hexagonal LiBa$_2$Sr$_2$BiTe$_3$ (No. 194) by HSE06 -> calculated E$_g$ 1.30 eV
Li2Ca2MgSn2Te6 (R3m) by HSE06 -> calculated E$_g$ 1.27 eV
monoclinic CaTi$_3$O$_7$ (No. 11) by r2SCAN -> modulus of rigidity (G) 63 GPa, Young's modulus 167 GPa
cubic Cs$_2$AgYF$_6$ (No. 225) by r2SCAN+rVV10 -> formation energy from the elements -3.26 eV per atom